Calculated properties

At the HSE06 ΔSCF on r2SCAN geometries level, a pair made of substitutional Se and substitutional Bi (Se_Si–Bi_Si) in silicon-I (charge +1, atom: Bi with 3 Si at 2.63 Å and 1 Se at 3.21 Å, part of the defect) (remark: such values missed their lab check, which had only other elements; one k-point can split like atoms by about 0.3 eV; the frozen core may make Bi's shifts too large) shows a core-level Bi 4f binding-energy shift (relative to Bi on Si's site at charge +1) of -0.77 eV.